Within r2SCAN+DMFT at 600 K with J = 1.1 eV and a fixed double counting, Zr<sub>2</sub>Fe<sub>3</sub>Si (P6<sub>3</sub>/mmc, hexagonal) (j: 1.1, double counting: fixed, bands: r2scan, kelvin: 600, wavelength: 5000) is found to have a paramagnetic gap from the DMFT optics calculation of 0.0 eV, a reflectance at a wavelength of 5000 nm from dynamical mean-field theory of 83 %, a DMFT absorption coefficient at 5000 nm of 26.8 per μm, a DMFT optical spectral weight below 0.5 eV relative to band theory of 82 %, a solar absorptivity of the planar metal surface from dynamical mean-field theory of 36.5 % and a daylight transmittance of a 10 nm film of the metal from dynamical mean-field theory of 17 %.
BaZnO<sub>2</sub>(01-12) surface (P3<sub>1</sub>21, trigonal) was studied in r2SCAN meta-GGA, where its surface energy per unit area equals 0.84 J m⁻².
Within r2SCAN, at 300 K with vibrations, Cu<sub>3</sub>AsSe<sub>3</sub>S (Cm, monoclinic) is found to have an equilibrium volume at room temperature (r2SCAN + phonons) of 20.80 Å3/atom.
PbFCl-type ZrOS was studied in an optimally tuned hybrid (PBE-based, with a spin-orbit correction), where its calculated energy difference ΔE<sub>g</sub> between the smallest direct and fundamental band gaps using the optimally tuned (OT) hybrid equals 0.00 eV.
Sc3ZrN3 (I-43m) was studied in linear response in r2SCAN, where its electron-phonon coupling strength equals 0.28.
Within HSE06 hybrid DFT, Cu<sub>4</sub>TiS<sub>4</sub> (I-42m, tetragonal) is found to have a maximum phonon frequency ω<sub>max</sub> at Γ (HSE06, no NAC) of 439 cm^-1, a HSE06 Raman efficiency of the most intense line between 150 and 450 cm⁻¹ of 3149.0 10⁻⁹ per cm and steradian, a total Raman scattering efficiency in the 150–450 cm⁻¹ range (HSE06, LO modes excluded) of 5867.0 10⁻⁹ per cm and steradian, an integrated intensity of the strongest Raman peak between 150 and 450 cm⁻¹ relative to the whole spectrum (HSE06) of 38 % and a wavenumber of the most intense Raman band in the 150–450 cm⁻¹ region at the HSE06 level of 407 cm^-1.
Within r2SCAN meta-GGA, NbPtSi(210) surface (Pnma, orthorhombic) is found to have a work function φ of 4.66 eV.
Hf4SiC2 (Cmcm) was studied in r2SCAN meta-GGA, where its net magnetization equals 0.00 μ_B/atom.